Computed values

TPSS gives NiCoHfY (space group Pmc21, no. 26) a density of states within about 0.2 eV of the Fermi energy of 0.771 states/eV per atom.
r2SCAN gives RhTe (space group F-43m) a density of states within about 0.2 eV of the Fermi energy of 0.874 states/eV per atom, an average v_F of 6.733 10⁵ m/s and a ΔE relative to P63/mmc of 210.7 meV atom⁻¹.
PBEsol gives Cu3Ru5 (space group Im-3m, no. 229) (P = 6 GPa) a density of states within about 0.2 eV of the Fermi energy of 1.476 states/eV per atom, a spin polarization around the Fermi energy of 48.10 % and a maximum local spin moment of 1.134 μB.
SCAN predicts that Pd2LuSi2 (space group I4/mmm, no. 139) has a density of states within about 0.2 eV of the Fermi energy of 0.484 states/eV per atom.